DFT results

rhombohedral Hf2NiSn3 (R-3m) by r²SCAN → frequency of the lowest Γ-point optical mode (negative values denote imaginary frequencies) -50.24 cm^-1
tetragonal ordered Si0.125Ge0.875 (I-42m) by PET-OMat-S (machine-learned potential) → atomic volume 23 Å³/atom
tetragonal NaLi2BN2 (I4/mmm) by HSEsol → calculated bandgap 3.4 eV
rhombohedral Nb5W3 (R32) by WC (remark: doubtful: it includes the strain energy of another functional's geometry) → mixing energy relative to W and Nb in the Pm-3n structure 48.42 meV atom⁻¹
Al3P2As (C2/m) by GGA-PBEsol (remark: doubtful) → ε(0) 14
tetragonal NaGaPbO4 (I-4), cell parameters taken from NaGaGeO4 by GGA-PBEsol → calculated min. direct gap 1.446 eV
monoclinic Hg3STe2 (C2) by GGA-PBEsol → calculated bandgap 0.5 eV
tetragonal Mo5Cu (P4/mmm) by GGA-PBEsol → DOS near EF (about ±0.2 eV) 0.874 states/eV per atom, unscreened plasma energy averaged over polarisation directions 5.118 eV, unscreened plasma energy in the basal plane 4.919 eV, free-carrier plasma energy in the c direction 5.494 eV, ρ0λ averaged over transport directions 8.453 10⁻¹⁶ Ω m², basal-plane ρλ 9.107 10⁻¹⁶ Ω m²